We ran r²SCAN+rVV10 on C17H13CuIN3S (P-1, no. 2) and found that its 2p-projected electron count per N site in the occupied bands is 3.1, its centre of gravity of the occupied N 2p states with respect to the top of the valence band is -6.06 eV, its 1s-projected electron count per H site in the occupied bands is 0.6, its centre of gravity of the occupied H 1s states with respect to the top of the valence band is -7.17 eV, its 3d-projected electron count per Cu site in the occupied bands is 9.7 and its centre of gravity of the occupied Cu 3d states with respect to the top of the valence band is -1.13 eV. When Na2LaCeTi4O12 (C2, no. 5) is calculated with r²SCAN+U, the 4f-projected electron count per Ce site in the occupied bands is 1.2, the centre of gravity of the occupied Ce 4f states with respect to the top of the valence band is -0.39 eV, the 3d-projected electron count per Ti site in the occupied bands is 1.9, the centre of gravity of the occupied Ti 3d states with respect to the top of the valence band is -5.06 eV, the 2p-projected electron count per O site in the occupied bands is 4.9 and the centre of gravity of the occupied O 2p states with respect to the top of the valence band is -4.02 eV. When Cs2Ag2PbBr6 (C2/m, no. 12) is calculated with r²SCAN+rVV10, the 6p-projected electron count per Pb site in the occupied bands is 1.4, the 4p-projected electron count per Br site in the occupied bands is 5.6 and the centre of gravity of the occupied Br 4p states with respect to the top of the valence band is -2.03 eV. When CsAgVBr6 (C2, no. 5) is calculated with r²SCAN+U+rVV10, the 5p-projected electron count per Cs site in the occupied bands is 6.0, the centre of gravity of the occupied Cs 5p states with respect to the top of the valence band is -7.35 eV, the 4d-projected electron count per Ag site in the occupied bands is 9.6, the centre of gravity of the occupied Ag 4d states with respect to the top of the valence band is -3.30 eV, the 3d-projected electron count per V site in the occupied bands is 3.4 and the centre of gravity of the occupied V 3d states with respect to the top of the valence band is -1.81 eV. We ran r²SCAN+rVV10 on Pt2Te4Cl (R-3m, no. 166) and found that its 3p-projected electron count per Cl site in the occupied bands is 5.5 and its EF-referenced center of mass of the occupied Cl 3p partial DOS is -2.66 eV. When RbNdS2 (R-3m) is calculated with r²SCAN+rVV10, the 4p-projected electron count per Rb site in the occupied bands is 6.0, the centre of gravity of the occupied Rb 4p states with respect to the top of the valence band is -9.92 eV, the 5d-projected electron count per Nd site in the occupied bands is 1.8, the 3p-projected electron count per S site in the occupied bands is 4.9 and the centre of gravity of the occupied S 3p states with respect to the top of the valence band is -1.21 eV. We ran r2SCAN on Y2IrAuGa4 (Amm2) and found that its 4s-projected electron count per Ga site in the occupied bands is 1.1, its EF-referenced center of mass of the occupied Ga 4s partial DOS is -6.81 eV, its 4p-projected electron count per Ga site in the occupied bands is 2.3 and its EF-referenced center of mass of the occupied Ga 4p partial DOS is -3.19 eV. When Sc2Pd3In5 (Cmc21, no. 36) is calculated with r2SCAN, the 5p-projected electron count per In site in the occupied bands is 2.2 and the EF-referenced center of mass of the occupied In 5p partial DOS is -3.05 eV.